{"formula": "GdYBr₃", "sg": "C2/m", "xc": "r2SCAN+rVV10", "mean spins with what they induce (Gd) [μB]": 7}
{"formula": "cadmium manganite (CdMn₂O₄)", "sg": "I4₁/amd", "xc": "DFT-r2SCAN", "mean spins with what they induce (Mn) [μB]": 3.93}
{"formula": "Tl₂AgMnCl₅", "sg": "Cmc2₁", "xc": "r2SCAN+U+rVV10", "mean spins with what they induce (Mn) [μB]": 5}
{"formula": "AcFePtO₆", "sg": "P312", "xc": "r2SCAN+U", "mean spins with what they induce (Fe) [μB]": 3}
{"formula": "MoRuP", "sg": "P-62m", "xc": "DFT-r2SCAN", "mean spins with what they induce (Mo) [μB]": 0.59}
{"formula": "blödite-type Na₂Mn(SO₄)₂·4H₂O", "xc": "r2SCAN+U", "mean spins with what they induce (Mn) [μB]": 5}
{"formula": "Cs₄NiAs₂", "sg": "R3̄m", "xc": "r2SCAN+rVV10", "mean spins with what they induce (Ni) [μB]": 2}
{"formula": "Cs₂MgMnCl₆", "sg": "Fm3̄m", "xc": "r2SCAN+U+rVV10", "mean spins with what they induce (Mn) [μB]": 5}
{"formula": "MnGeI₄", "sg": "C2/m", "xc": "r2SCAN+U+rVV10", "mean spins with what they induce (Mn) [μB]": 5}
{"formula": "FrMnAtO6", "sg": "P312", "xc": "r2SCAN+U", "mean spins with what they induce (Mn) [μB]": 3}
{"formula": "TiBi", "sg": "P6₃/mmc", "xc": "DFT-r2SCAN", "remark": "With all its spins parallel, the crystal lies 12 meV per spin above this order in r2SCAN, which is far less than in the model. So its spins don't follow the model, and none of these values can be relied on", "mean spins with what they induce (Ti) [μB]": 0.63}
{"formula": "InVMo₂O₈", "sg": "P3̄m1", "xc": "r2SCAN+U", "mean spins with what they induce (V) [μB]": 2}
{"formula": "Y₂Co₃Ga", "sg": "P6₃/mmc", "xc": "DFT-r2SCAN", "mean spins with what they induce (Co) [μB]": 1.32}
{"formula": "CoFeV₄O₁₂", "sg": "P1", "xc": "r2SCAN+U", "mean spins with what they induce (Co) [μB]": 3, "mean spins with what they induce (Fe) [μB]": 4}
{"formula": "Cs₂RuF₆", "sg": "I4/mmm", "xc": "DFT-r2SCAN", "mean spins with what they induce (Ru) [μB]": 2}
{"formula": "Er₃CoGaS₇", "sg": "P6₃", "xc": "DFT-r2SCAN", "mean spins with what they induce (Co) [μB]": 2.99}
{"formula": "CoAsO₂Cl", "sg": "P2₁/m", "xc": "r2SCAN+U", "mean spins with what they induce (Co) [μB]": 3}
{"formula": "Mg₂MnAsO₆", "sg": "P1", "xc": "r2SCAN+U", "mean spins with what they induce (Mn) [μB]": 4}
{"formula": "RbMnAs", "sg": "P4/nmm", "xc": "DFT-r2SCAN", "mean spins with what they induce (Mn) [μB]": 4.66}
{"formula": "RbCo₂ScBr₈", "sg": "C2/m", "xc": "r2SCAN+U+rVV10", "mean spins with what they induce (Co) [μB]": 3}
{"formula": "MoAt₃", "sg": "P6₃/mcm", "xc": "DFT-r2SCAN", "mean spins with what they induce (Mo) [μB]": 2.69}
{"formula": "LiTl₂MoF₆", "sg": "Fm3̄m", "xc": "r2SCAN+U", "mean spins with what they induce (Mo) [μB]": 3}
{"formula": "double perovskite La₂NiRuO₆", "xc": "r2SCAN+U", "mean spins with what they induce (Ni) [μB]": 2, "mean spins with what they induce (Ru) [μB]": 2}
{"formula": "RuIrF₆", "sg": "P312", "xc": "DFT-r2SCAN", "mean spins with what they induce (Ru) [μB]": 1}